Within RPA@PBEsol, NbMn2Ga (Fm-3m, no. 225) (spin-polarized, FM) (remark: doubtful: it includes the strain energy of another functional's geometry) is found to have a formation energy of -0.22 eV/atom.
Within r2SCAN+rVV10, SnZrS3Te (P3m1, no. 156) is found to have a formation energy of -1.05 eV/atom.
Within HSE06, NbMoInC (P-3m1, no. 164) (remark: doubtful: it includes the strain energy of another functional's geometry) is found to have a formation energy of -0.29 eV/atom.
Within rSCAN, NaCu7O4 (C2/m, no. 12) (remark: doubtful: it includes the strain energy of another functional's geometry) is found to have a formation energy of -0.63 eV/atom.
Within r2SCAN, Zn3SSeTe (Imm2) (remark: doubtful: it includes the strain energy of another functional's geometry) is found to have a formation energy of -0.77 eV/atom.
MnFe9CoPt (I4/mmm, no. 139) (I4/mmm ordering, 100% unlike pairs) was studied in r2SCAN, where its formation energy equals -0.08 eV/atom.
Within LDA, Sc2GaAlN4 (P4mm, no. 99) (remark: doubtful: it includes the strain energy of another functional's geometry) is found to have a formation energy of -1.57 eV/atom.
Within HSE06, Rh4Pt6Ni2CuAu3 (P1, no. 1) (remark: doubtful: it includes the strain energy of another functional's geometry) is found to have a formation energy of -0.06 eV/atom.